According to r2SCAN+U, CuPtO2 [Pmmm] (remark: the magnetic order is undecided) has a magnetic moment of 0.00 μB per atom.

At the r2SCAN meta-GGA level, gallium vanadium oxide (Ga2VO4) [Imma] shows a magnetic moment of 0.00 μB per atom.

According to r2SCAN meta-GGA, nickel hydride (NiH2) [Fm-3m] has a magnetic moment of 0.00 μB per atom.

At the r2SCAN+rVV10 level, lithium tin sulfide (Li2Sn2S3) [R-3m] shows a magnetic moment of 0.00 μB per atom.

At the r2SCAN meta-GGA level, KNb3C2S2 [P63/mmc] shows a magnetic moment of 0.00 μB per atom.

According to r2SCAN meta-GGA, the V-Pd compound VPd3 [P6_3/mmc] has a magnetic moment of 0.00 μB per atom.

At the HSE06+D3 level, CdCl2 [R-3m] shows a magnetic moment of 0.00 μB per atom.

At the r2SCAN meta-GGA level, cerium hafnium oxide (CeHf7O16) [P-1] shows a magnetic moment of 0.00 μB per atom.

At the r2SCAN meta-GGA level, cadmium aluminum sulfide (CdAl2S4) [Imma] shows a magnetic moment of 0.00 μB per atom.

At the r2SCAN+rVV10 level, the Cs-Au compound CsAu4 [P-6m2] shows a magnetic moment of 0.00 μB per atom.

At the r2SCAN meta-GGA level, yttrium scandium oxide (YScO3) [Ibca] shows a magnetic moment of 0.00 μB per atom.

At the r2SCAN meta-GGA level, beryllium thorium oxide (BeThO3) [Pm-3m] shows a magnetic moment of 0.00 μB per atom.

According to DFT (PBEsol), nickel arsenide (Ni3As) [I-4] has a magnetic moment of 0.00 μB per atom.

According to r2SCAN meta-GGA, TlAlSi2O6 [I4_1/a] has a magnetic moment of 0.00 μB per atom.

According to r2SCAN meta-GGA, TeO3 [R-3c] has a magnetic moment of 0.00 μB per atom.

At the r2SCAN+rVV10 level, NaCu5S3 [P6322] shows a magnetic moment of 0.00 μB per atom.

According to r2SCAN+rVV10, LiCu4B9C12N9I5 [P1] has a magnetic moment of 0.00 μB per atom.

At the r2SCAN meta-GGA level, CuBe2BS4 [Pmn2_1] shows a magnetic moment of 0.00 μB per atom.

At the r2SCAN meta-GGA level, BeGe2Si3As2 [P-4m2] shows a magnetic moment of 0.00 μB per atom.

According to HSE06 hybrid DFT, zinc-blende LuN has a magnetic moment of 0.00 μB per atom.

According to r2SCAN+rVV10, the Hf-Pt-Bi compound HfPtBi [F-43m] has a magnetic moment of 0.00 μB per atom.

At the r2SCAN meta-GGA level, zircon-type ScVO4 [I4_1/amd] shows a magnetic moment of 0.00 μB per atom.

At the r2SCAN+rVV10 level, zinc palladium oxide (ZnPdO3) [P-31c] shows a magnetic moment of 0.00 μB per atom.

According to r2SCAN+rVV10, Ga2SiPo [I-42d] has a magnetic moment of 0.00 μB per atom.

At the r2SCAN meta-GGA level, the Ni-Be compound NiBe6 [R-3] shows a magnetic moment of 0.00 μB per atom.

At the r2SCAN meta-GGA level, Ge4MoReN8 [Pmma] shows a magnetic moment of 0.00 μB per atom.

According to r2SCAN meta-GGA, calcium chromium oxide (CaCr2O7) [P2_1] has a magnetic moment of 0.00 μB per atom.

At the r2SCAN meta-GGA level, the Zr-Cr compound ZrCr2 [I4_1/amd] shows a magnetic moment of 0.00 μB per atom.

According to r2SCAN meta-GGA, B19 Mg0.5Cd0.5 has a magnetic moment of 0.00 μB per atom.

According to r2SCAN meta-GGA, the Sc-Mg-Ru compound Sc4MgRu3 [Im-3m] has a magnetic moment of 0.00 μB per atom.

At the r2SCAN meta-GGA level, Ba3GaO5 [I4/mcm] shows a magnetic moment of 0.11 μB per atom.

According to r2SCAN meta-GGA, LiBa3Ru2O9 [Cmcm] (remark: the magnetic order is undecided) has a magnetic moment of 0.00 μB per atom.